Computed values

* AuCd2Ga in R3m: AM05 volume 21.3 Å³ per atom
* LaRh2Si2C in I4/mmm: hybrid DFT (HSE06) volume 16.0 Å³ per atom